SrMnN2 [#4]
functional: DFT (r2SCAN)
remark: the magnetic order is undecided
largest local moment: 2.88 Bohr magnetons
spontaneous magnetization: 0.00 T

Tc3Sn [#59]
functional: DFT (r2SCAN)
remark: the magnetic order is undecided
largest local moment: 0.41 Bohr magnetons
spontaneous magnetization: 0.00 T
absolute DOS spin polarization at E_F: 0.00 %
energy by which FM order is favored over the best competing order: -0.4 meV per magnetic atom

Y2MnBBi [#123]
functional: r2SCAN+rVV10
largest local moment: 1.88 Bohr magnetons
spontaneous magnetization: 0.04 T
absolute DOS spin polarization at E_F: 8 %
energy by which FM order is favored over the best competing order: -33 meV per magnetic atom

BaCrRuH6 [#78]
functional: DFT (r2SCAN)
largest local moment: 2.74 Bohr magnetons
spontaneous magnetization: 0.00 T
energy by which FM order is favored over the best competing order: -26.2 meV per magnetic atom

Ba2CuCoN2 [#14]
functional: DFT (r2SCAN)
largest local moment: 1.55 Bohr magnetons
spontaneous magnetization: 0.00 T
energy by which FM order is favored over the best competing order: -2 meV per magnetic atom

Cu6B12O25 [#5]
functional: r2SCAN+U
largest local moment: 1.27 Bohr magnetons
spontaneous magnetization: 0.00 T
energy by which FM order is favored over the best competing order: -3 meV per magnetic atom

NiVO2 [#166]
functional: r2SCAN+U
largest local moment: 2.24 Bohr magnetons
spontaneous magnetization: 0.00 T
energy by which FM order is favored over the best competing order: -95 meV per magnetic atom

MgVO2 [#14]
functional: DFT (r2SCAN)
largest local moment: 1.81 Bohr magnetons
spontaneous magnetization: 0.00 T
energy by which FM order is favored over the best competing order: -357 meV per magnetic atom

Sc2CrFe3 [P63/mmc]
functional: DFT (r2SCAN)
largest local moment: 2.68 Bohr magnetons
spontaneous magnetization: 0.37 T
absolute DOS spin polarization at E_F: 3 %

KLiV4O8 [#12]
functional: r2SCAN+U
largest local moment: 1.44 Bohr magnetons
spontaneous magnetization: 0.46 T
energy by which FM order is favored over the best competing order: 12.1 meV per magnetic atom

Hf2NbFe [#129]
functional: DFT (r2SCAN)
largest local moment: 1.28 Bohr magnetons
spontaneous magnetization: 0.00 T
absolute DOS spin polarization at E_F: 1 %

Mn14CoGe [#221]
functional: DFT (r2SCAN)
largest local moment: 3.78 Bohr magnetons
spontaneous magnetization: 0.49 T
absolute DOS spin polarization at E_F: 30 %

Ge2C [#2]
functional: DFT (r2SCAN)
largest local moment: 0.22 Bohr magnetons
spontaneous magnetization: 0.00 T
absolute DOS spin polarization at E_F: 0.00 %
energy by which FM order is favored over the best competing order: -5 meV per magnetic atom

Cu2Mg3O5 [C2]
functional: r2SCAN+U
largest local moment: 0.66 Bohr magnetons
spontaneous magnetization: 0.00 T
energy by which FM order is favored over the best competing order: -22 meV per magnetic atom

zinc-blende gadolinium(II) oxide
functional: DFT (r2SCAN)
largest local moment: 7.01 Bohr magnetons
spontaneous magnetization: 0.00 T
energy by which FM order is favored over the best competing order: -9 meV per magnetic atom

NaBaTi5OsO14 [#160]
functional: r2SCAN+U
largest local moment: 1.18 Bohr magnetons
spontaneous magnetization: 0.00 T
energy by which FM order is favored over the best competing order: -133 meV per magnetic atom